Simulation summary

* LaTaO4 (Cmc21), (010) surface, ending in O over La, from the bulk band edges: HSE ionization potential 7.19 eV